According to vdW-DF-C09, a Zn substitutional on Au (4-fold site) in beta-gold monoselenide (site fraction 1/16) has a density of electronic states g(E) within roughly 0.4 eV on either side of the Fermi level of 0.232 states/eV per atom. At the DFT (LDA) level, NbWS₂Se₂ in P6̄m2 (remark: doubtful) shows a density of electronic states g(E) within roughly 0.4 eV on either side of the Fermi level of 0.397 states/eV per atom. According to DFT-PBEsol, AgPt3Au2 in C2 has a density of electronic states g(E) within roughly 0.4 eV on either side of the Fermi level of 0.805 states/eV per atom. According to optB88-vdW, a P substitutional on C in Si₄CGe₃ in Amm2 (site fraction 1/4) has a density of electronic states g(E) within roughly 0.4 eV on either side of the Fermi level of 0.135 states/eV per atom.